Computed values

crystal & system & functional & remark & result \\
\hline
GaP (F-43m) with Mg replacing 1.56% of the Ga atoms (3.9×10²⁰ cm⁻³) & periodic dopants in charge state q = 0, undoped lattice parameters from r2SCAN & r2SCAN meta-GGA & not checked against measurements & change in the hole Fermi energy due to spin-orbit coupling (measured down from the valence band edge, rigid-band undoped host, same hole count) 0.026 eV \\
SiGe (F-43m) with Zn on 1.56% of the Ge sites (3.7×10²⁰ cm⁻³) & ordered alloy, periodic array of neutral dopants, at the undoped r2SCAN lattice & r2SCAN meta-GGA & not checked against measurements & change in the hole Fermi energy due to spin-orbit coupling (measured down from the valence band edge, rigid-band undoped host, same hole count) 0.055 eV \\
anatase TiO2 (I41/amd) with W on 6.25% of the Ti sites (1.8×10²¹ cm⁻³) & periodic array of neutral dopants, at the undoped r2SCAN lattice & r2SCAN meta-GGA & not checked against measurements & difference in Fermi level depth in the conduction band (with SOC minus without, undoped host, rigid bands, equal electron count) 0.000 eV \\
GaP (F-43m) with Mg replacing 3.12% of the Ga atoms (7.7×10²⁰ cm⁻³) & periodic dopants in charge state q = 0, undoped lattice parameters from r2SCAN & r2SCAN meta-GGA & not checked against measurements & change in the hole Fermi energy due to spin-orbit coupling (measured down from the valence band edge, rigid-band undoped host, same hole count) 0.026 eV \\
GaSb (F-43m) with C on 3.12% of the Sb sites (5.5×10²⁰ cm⁻³) & periodic array of neutral dopants, at the undoped r2SCAN+rVV10 lattice & r2SCAN meta-GGA & not checked against measurements & change in the hole Fermi energy due to spin-orbit coupling (measured down from the valence band edge, rigid-band undoped host, same hole count) 0.173 eV \\
Zn2SnO4 (P4122) with Cl at 1.5×10²¹ cm⁻³ on 3.12% of O sites & periodic array of neutral dopants, site beside 3 Zn and 1 Sn, at the undoped r2SCAN lattice, site symmetry 1 & r2SCAN meta-GGA & not checked against measurements & difference in Fermi level depth in the conduction band (with SOC minus without, undoped host, rigid bands, equal electron count) 0.000 eV \\
rutile GeO2 (P42/mnm) with Ta on 4.17% of the Ge sites (1.5×10²¹ cm⁻³) & periodic array of neutral dopants, at the undoped r2SCAN lattice & r2SCAN meta-GGA & not checked against measurements; dopant states pin the Fermi level, so the carrier count is an estimate & difference in Fermi level depth in the conduction band (with SOC minus without, undoped host, rigid bands, equal electron count) 0.000 eV \\
InSb (F-43m) with Cd replacing 3.12% of the In atoms (4.5×10²⁰ cm⁻³) & r2SCAN+rVV10-optimized lattice of the undoped material, ordered uncharged dopants & r2SCAN meta-GGA & not checked against measurements & change in the hole Fermi energy due to spin-orbit coupling (measured down from the valence band edge, rigid-band undoped host, same hole count) 0.161 eV \\
Ta_Ga-doped α-Ga2O3 (R-3c) at 3.12% Ga-site occupancy (1.3×10^21 cm^-3) & periodic array of neutral dopants, at the undoped r2SCAN lattice, site symmetry 1 & r2SCAN meta-GGA & not checked against measurements; another form is close in energy, and other methods may prefer it & difference in Fermi level depth in the conduction band (with SOC minus without, undoped host, rigid bands, equal electron count) 0.000 eV \\
AlAs (F-43m) with Se on 1.56% of the As sites (3.4×10²⁰ cm⁻³) & periodic array of neutral dopants, at the undoped r2SCAN lattice & r2SCAN meta-GGA & not checked against measurements & difference in Fermi level depth in the conduction band (with SOC minus without, undoped host, rigid bands, equal electron count) 0.000 eV \\
InN (space group P63mc) with 1.39% C occupancy of the In sites (4.5×10²⁰ C atoms per cm³) & periodic array of neutral dopants, at the undoped r2SCAN lattice, site symmetry m & r2SCAN meta-GGA & not checked against measurements & difference in Fermi level depth in the conduction band (with SOC minus without, undoped host, rigid bands, equal electron count) -0.003 eV \\
As-substituted Si3Ge (P-4m2, 0.521% of Si atoms replaced, dopant density 1.9×10²⁰ cm⁻³) & ordered alloy, charge-neutral dopants repeated periodically, Si_2Ge_2-coordinated site, cell at the pristine-host r2SCAN lattice, site symmetry mm2 (C2v) & r2SCAN meta-GGA & not checked against measurements; another form is close in energy, and other methods may prefer it & difference in Fermi level depth in the conduction band (with SOC minus without, undoped host, rigid bands, equal electron count) 0.000 eV \\
CdTe (F-43m) with N on 6.25% of the Te sites (9.0×10²⁰ cm⁻³) & periodic array of neutral dopants, at the undoped r2SCAN+rVV10 lattice & r2SCAN meta-GGA & not checked against measurements & change in the hole Fermi energy due to spin-orbit coupling (measured down from the valence band edge, rigid-band undoped host, same hole count) 0.146 eV \\
Te-substituted Si3Ge (P-4m2, 0.521% of Si atoms replaced, dopant density 1.9×10²⁰ cm⁻³) & ordered alloy, charge-neutral dopants repeated periodically, Si_2Ge_2-coordinated site, cell at the pristine-host r2SCAN lattice, site symmetry mm2 (C2v) & r2SCAN meta-GGA & not checked against measurements; another form is close in energy, and other methods may prefer it & difference in Fermi level depth in the conduction band (with SOC minus without, undoped host, rigid bands, equal electron count) -0.001 eV \\